At the transition-state theory on rev-vdW-DF2//r²SCAN+rVV10 level, the reaction SbH3(g) → SbH2* + H* (dissociative adsorption) at the two atoms of one dimer (bare Ge and bare Ge) on H-terminated Si(001)-(2×1) except at the reaction site (lateral cell area of 2.36 nm²) (remark: r2SCAN+rVV10 missed its lab check on barriers) shows a log10 of the rate constant of crossing the barrier in s⁻¹ (from the adsorbed state, 800 °C) of 10.1 and a log10 of the rate constant of crossing the barrier in s⁻¹ (from the adsorbed state, 1000 °C) of 10.4.

At the transition-state theory on rev-vdW-DF2//r²SCAN+rVV10 level, the reaction O-H* + GaEt3 → O-GaEt2* + C2H6 (first ligand exchange) on α-cristobalite SiO2(101) with single silanols (one OH per surface Si) at 4.9 per nm² (lateral cell area of 1.63 nm²) (remark: r2SCAN+rVV10 missed its lab check on barriers) shows a log10 of the rate constant of crossing the barrier in s⁻¹ (from the adsorbed state, 100 °C) of 5.3, a log10 of the rate constant of crossing the barrier in s⁻¹ (from the adsorbed state, 200 °C) of 6.9, a log10 of the rate constant of crossing the barrier in s⁻¹ (from the adsorbed state, 300 °C) of 7.9 and a log10 of the rate constant of crossing the barrier in s⁻¹ (from the adsorbed state, 400 °C) of 8.7.

At the transition-state theory on ωB97M-V//r²SCAN+rVV10 level, the reaction GaCl3(g) → GaCl2* + Cl* (dissociative adsorption; GaCl2 goes to the P atom and Cl to the In atom) at the two atoms of one dimer (bare In and bare P) on clean InP(001)-(2×4) with surface heterodimers (lateral cell area of 2.77 nm²) (remark: r2SCAN+rVV10 missed its lab check on barriers; the saddle may be that of another motion) shows a log10 of the rate constant of crossing the barrier in s⁻¹ (from the adsorbed state, 400 °C) of 10.1, a log10 of the rate constant of crossing the barrier in s⁻¹ (from the adsorbed state, 550 °C) of 10.7 and a log10 of the rate constant of crossing the barrier in s⁻¹ (from the adsorbed state, 700 °C) of 11.0.

According to transition-state theory on ωB97M-V//r²SCAN+rVV10 with a CCSD(T) cluster correction, the reaction Si-H* + InMe3 → Si-InMe2* + CH4 (ligand exchange on a hydrogen-ended surface) on Si(100)-(2×1), with one H on each dimer atom (1.18 nm² cell) (remark: not checked against measurements) has a log10 of the rate constant of crossing the barrier in s⁻¹ (from the adsorbed state, 300 °C) of 0.9 and a log10 of the rate constant of crossing the barrier in s⁻¹ (from the adsorbed state, 400 °C) of 2.6.